Task: estimate the r2SCAN result for an O atom (bonded to 3 In and 1 Zn at 2.02 to 2.17 Å) in amorphous In-Ga-Zn oxide (In:Ga:Zn = 1:1:2) (defect-free, quenched sample 2) (remark: such values missed their lab check; a learned potential made the glass).
Answer: quadrupole coupling C_Q of ¹⁷O -1.02 MHz and field-gradient asymmetry η 0.76

Q: What does LAK on r2SCAN geometries give for an O atom (bonded to 1 In and 2 Ga; 2.76 Å from the defect) at interstitial H (charge -1; as a hydroxyl; nearest metals Ga at 2.3 Å, Zn at 2.3 Å, In at 2.6 Å, Ga at 2.8 Å and Ga at 3.0 Å) in amorphous mixed oxide of indium, gallium and zinc in the atomic proportions 1:2:1 (remark: such values missed their lab check; a learned potential made the glass; it may ionize in a larger cell; metals trap two of the electrons, and in HSE06 such forms are almost never as stable as charge +1)?
A: The quadrupole coupling C_Q of ¹⁷O is 6.18 MHz.

Q: What does HSE06 on r2SCAN geometries give for an O atom (bonded to 3 In and 1 Zn; 3.52 Å from the defect) at an O vacancy (charge +2; the missing O was bonded to 1 In and 2 Ga; nearest metals Ga at 1.9 Å, Ga at 2.2 Å, In at 2.3 Å, Zn at 2.8 Å and Zn at 2.9 Å) in amorphous form of InGaZnO4 (remark: such values missed their lab check; a learned potential made the glass; the sign means little, as η is near 1)?
A: The quadrupole coupling C_Q of ¹⁷O is -2.68 MHz.

Q: What does r2SCAN give for an O atom (bonded to 2 Ga and 1 Zn; 2.50 Å from the defect) at interstitial H (charge -1; as H on metal; nearest metals Ga at 1.5 Å, Ga at 1.8 Å, Ga at 3.0 Å, Ga at 3.1 Å and Ga at 3.2 Å) in amorphous Ga-Zn-O with Ga:Zn = 5:1 (remark: such values missed their lab check; a learned potential made the glass; usually not the lowest form at this charge)?
A: The quadrupole coupling C_Q of ¹⁷O is 3.39 MHz and the field-gradient asymmetry η is 0.78.

Q: What does HSE06 on r2SCAN geometries give for an O atom (bonded to 3 In; 3.55 Å from the defect) at an O vacancy holding two H (charge +2; as one H on metal and a hydroxyl; the missing O was bonded to 4 In; nearest metals In at 2.0 Å, In at 2.1 Å, In at 2.4 Å, In at 2.6 Å and In at 3.5 Å) in amorphous In-Zn-O with In:Zn = 1:1 (remark: such values missed their lab check; a learned potential made the glass)?
A: The quadrupole coupling C_Q of ¹⁷O is 5.24 MHz.

Q: What does LAK on r2SCAN geometries give for an O atom (bonded to 4 Zn at 1.91 to 2.20 Å) in amorphous In-Zn-O with In:Zn = 1:2 (pristine structure from quench run 1) (remark: such values missed their lab check; a learned potential made the glass)?
A: The quadrupole coupling C_Q of ¹⁷O is 2.43 MHz.

Q: What does HSE06 on r2SCAN geometries give for an O atom (bonded to 2 In and 2 Zn; 3.32 Å from the defect) at an O vacancy (charge +2; the missing O was bonded to 3 In and 1 Ga; nearest metals In at 2.2 Å, In at 2.4 Å, Ga at 2.6 Å, In at 2.8 Å and In at 3.8 Å) in amorphous In-Ga-Zn oxide (In:Ga:Zn = 4:1:1) (remark: such values missed their lab check; a learned potential made the glass)?
A: The quadrupole coupling C_Q of ¹⁷O is 1.72 MHz.

Q: What does r2SCAN give for an O atom (bonded to 2 In and 2 Ga; 2.51 Å from the defect) at an O vacancy holding two H (charge 0; as two H on metals; the missing O was bonded to 1 In and 2 Ga; nearest metals Ga at 2.1 Å, Ga at 2.4 Å, In at 2.5 Å, Ga at 2.9 Å and Ga at 3.3 Å) in amorphous mixed oxide of indium, gallium and zinc in the atomic proportions 1:4:1 (remark: such values missed their lab check; a learned potential made the glass)?
A: The quadrupole coupling C_Q of ¹⁷O is -2.86 MHz and the field-gradient asymmetry η is 0.87.